* Ba2AuCuAs2 [P-6m2], (11-20)-oriented surface, 4.4 Å film: r²SCAN+D3(BJ)-ATM+SOC theoretical lowest direct band-gap energy E_dir 1.029 eV
* CdZn4SeTe4 [R3m]: r²SCAN theoretical lowest direct band-gap energy E_dir 0.823 eV
* Ga6Te3SeS2 [Cm], 2D slab, 1 layer: HSE12s theoretical lowest direct band-gap energy E_dir 2.522 eV
* FrCdI3 [C2/m]: HSE06 theoretical lowest direct band-gap energy E_dir 3.846 eV
* H2InPO5 [P-1]: HSE06 theoretical lowest direct band-gap energy E_dir 5.666 eV
* ordered Cd0.8Hg0.2Se0.2Te0.8 [Imm2], (100)-oriented surface, 4.5 Å film: HSEsol theoretical lowest direct band-gap energy E_dir 2.510 eV
* NaAlSe2 [C2/c], (010)-oriented surface, 8.8 Å film: HSEsol theoretical lowest direct band-gap energy E_dir 3.729 eV
* CaZnTeO5 [C2/c]: HISS+SOC theoretical lowest direct band-gap energy E_dir 4.874 eV
* RaSnF6 [R-3], (11-20)-oriented surface, 7.6 Å film: HSE06 theoretical lowest direct band-gap energy E_dir 7.649 eV
* ordered In0.5Ga0.5Te [I4/mcm], (101)-oriented surface, 7.8 Å film: HSE06 theoretical lowest direct band-gap energy E_dir 0.982 eV
* ordered InTe0.25Se0.375S0.375 [Cm], 2D slab, 2 layers: HSE06+D3(BJ) theoretical lowest direct band-gap energy E_dir 1.675 eV, hole effective mass (harmonic mean over directions) 0.323 m_0
* tetragonal CsAgCl2: HSE06 theoretical lowest direct band-gap energy E_dir 4.000 eV